DFT results

According to a search for surface states (r2SCAN), Mg3ZnO4 (space group P63/mmc) has a calculated energy range of the band gap covered by surface states of 0.04 eV, a calculated in-gap extent of occupied surface states above the bulk VBM of 0.00 eV and a calculated band gap narrowing due to unoccupied surface states of 0.04 eV. At the a search for surface states (r2SCAN) level, Nd2Si3O9 (space group P63/mcm) (remark: 4f levels left out) shows a calculated energy range of the band gap covered by surface states of 1.01 eV, a calculated in-gap extent of occupied surface states above the bulk VBM of 0.92 eV and a calculated band gap narrowing due to unoccupied surface states of 0.09 eV. At the a search for surface states (r2SCAN) level, ternary skutterudite Ge3Ir2S3 (space group R-3, No. 148) (remark: may differ on a face or cut of like energy) shows a calculated energy range of the band gap covered by surface states of 0.62 eV, a calculated in-gap extent of occupied surface states above the bulk VBM of 0.00 eV and a calculated band gap narrowing due to unoccupied surface states of 0.62 eV. According to a search for surface states (r2SCAN+rVV10), CuBe2AlTe4 (space group I-4) has a calculated energy range of the band gap covered by surface states of 0.57 eV, a calculated in-gap extent of occupied surface states above the bulk VBM of 0.00 eV and a calculated band gap narrowing due to unoccupied surface states of 0.57 eV. At the a search for surface states (r2SCAN) level, SrSO4 (space group P21/c) (remark: may differ on a face or cut of like energy) shows a calculated energy range of the band gap covered by surface states of 0.41 eV, a calculated in-gap extent of occupied surface states above the bulk VBM of 0.08 eV and a calculated band gap narrowing due to unoccupied surface states of 0.33 eV. At the a search for surface states (r2SCAN) level, InAlO3 (space group C2/m) shows a calculated energy range of the band gap covered by surface states of 0.08 eV, a calculated in-gap extent of occupied surface states above the bulk VBM of 0.00 eV and a calculated band gap narrowing due to unoccupied surface states of 0.08 eV. At the a search for surface states (r2SCAN) level, CdBe3Te4 (space group I-42m, No. 121) (remark: may differ on a face or cut of like energy) shows a calculated energy range of the band gap covered by surface states of 0.22 eV, a calculated in-gap extent of occupied surface states above the bulk VBM of 0.00 eV and a calculated band gap narrowing due to unoccupied surface states of 0.22 eV. According to a search for surface states (r2SCAN+rVV10), Sr3Ca3Pb8S14 (space group Pm) (remark: may differ on a face or cut of like energy) has a calculated energy range of the band gap covered by surface states of 0.05 eV, a calculated in-gap extent of occupied surface states above the bulk VBM of 0.05 eV and a calculated band gap narrowing due to unoccupied surface states of 0.01 eV. At the a search for surface states (r2SCAN) level, MgCdBe2Te4 (space group Pc, No. 7) (remark: may differ on a face or cut of like energy) shows a calculated energy range of the band gap covered by surface states of 0.17 eV, a calculated in-gap extent of occupied surface states above the bulk VBM of 0.00 eV and a calculated band gap narrowing due to unoccupied surface states of 0.17 eV. According to a search for surface states (r2SCAN+rVV10), Mg7AlSbTe7 (space group Pmm2) (face: (1 4 2)) has a calculated energy range of the band gap covered by surface states of 0.65 eV, a calculated in-gap extent of occupied surface states above the bulk VBM of 0.40 eV and a calculated band gap narrowing due to unoccupied surface states of 0.25 eV. At the a search for surface states (r2SCAN) level, Mg23ZnSb4As4N8 (space group Amm2, No. 38) (remark: may differ on a face or cut of like energy) shows a calculated energy range of the band gap covered by surface states of 0.00 eV, a calculated in-gap extent of occupied surface states above the bulk VBM of 0.00 eV and a calculated band gap narrowing due to unoccupied surface states of 0.00 eV. At the a search for surface states (r2SCAN) level, α-SrHPO4 (space group P-1) (remark: may differ on a face or cut of like energy) shows a calculated energy range of the band gap covered by surface states of 0.15 eV, a calculated in-gap extent of occupied surface states above the bulk VBM of 0.11 eV and a calculated band gap narrowing due to unoccupied surface states of 0.04 eV. According to a search for surface states (r2SCAN), h-MgO (space group P6_3/mmc, No. 194) has a calculated energy range of the band gap covered by surface states of 0.17 eV, a calculated in-gap extent of occupied surface states above the bulk VBM of 0.00 eV and a calculated band gap narrowing due to unoccupied surface states of 0.17 eV. According to a search for surface states (r2SCAN+rVV10), CdBeTe2 (space group Pna2_1, No. 33) (remark: may differ on a face or cut of like energy) has a calculated energy range of the band gap covered by surface states of 0.00 eV, a calculated in-gap extent of occupied surface states above the bulk VBM of 0.00 eV and a calculated band gap narrowing due to unoccupied surface states of 0.00 eV. At the a search for surface states (r2SCAN) level, Ba4Ge5Si3O20 (space group P1, No. 1) (remark: a learned potential puts a cut that couldn't be used 0.34 J/m² lower) shows a calculated energy range of the band gap covered by surface states of 1.46 eV, a calculated in-gap extent of occupied surface states above the bulk VBM of 1.03 eV and a calculated band gap narrowing due to unoccupied surface states of 0.43 eV. According to a search for surface states (r2SCAN), CaScAl3O7 (space group P2_1/c, No. 14) has a calculated energy range of the band gap covered by surface states of 0.59 eV, a calculated in-gap extent of occupied surface states above the bulk VBM of 0.59 eV and a calculated band gap narrowing due to unoccupied surface states of 0.00 eV.